Simulation summary

r²SCAN run on Nb8Zn (2 1 0) (I4/mmm, no. 139) finished: work function = 3.86 eV
r²SCAN run on ordered NiSn0.25Ge0.75 (1 0 -3) (P21/m, no. 11), nonmagnetic calculation finished: work function = 4.42 eV
r²SCAN run on bcc Cr (2 1 1) finished: work function = 3.95 eV [lab value: Cr (Im-3m): work function 4.6 eV (clean surface)]
r²SCAN run on TaRhGe (1 1 2) (Pnma, no. 62) finished: work function = 4.67 eV
r2SCAN+rVV10 run on TiTa4Nb4 (1 0 1) (I4/mmm, no. 139) finished: work function = 3.84 eV
r²SCAN run on GdNi5 (11-21) (P6/mmm, no. 191) finished: work function = 4.11 eV
r²SCAN run on Ni5CuSi3 (10-12) (P63/mcm, no. 193), nonmagnetic calculation finished: work function = 4.75 eV
r²SCAN run on Dy2Rh3Si5 (C2/c), (12-1) surface finished: work function = 4.24 eV